Simulation summary

Task: estimate the PBE+D3(BJ) result for a two-dimensional (2D) nanosheet of ordered Hf0.5Zr0.5S2 in C2/m, #12 (2 layers).
Answer: electron affinity (EA) 5.30 eV

Q: What does PBEsol give for the (100) surface of SiGeO4 in P21 (13.2 Å film)?
A: The electron affinity (EA) is 5.71 eV.